Computed values

We ran r2SCAN meta-GGA on MgPdIn (No. 62) and found that its formation energy is -0.53 eV per atom. When Sr2YTcO6 (No. 14) is calculated with r2SCAN meta-GGA, the field gradient Vzz (Sr) is -3.89 ×10²¹ V/m², the field gradient's asymmetry (Sr) is 0.66, the quadrupole coupling size (Sr) is 28.7 MHz, the highest NQR line (Sr) is 4.61 MHz, the field gradient Vzz (Y) is -3.36 ×10²¹ V/m² and the field gradient's asymmetry (Y) is 0.64. When TlFeO2Br2 (No. 25) is calculated with r2SCAN+U+rVV10, the volume is 20.2 Å³ per atom. When C15H16ClNO2S (No. 2) is calculated with r2SCAN+rVV10, the quadrupole coupling size (S) is 5.84 MHz, the highest NQR line (S) is 2.95 MHz, the field gradient Vzz (Cl) is 35.1 ×10²¹ V/m², the field gradient's asymmetry (Cl) is 0.14, the quadrupole coupling size (Cl) is 69.4 MHz and the highest NQR line (Cl) is 34.8 MHz.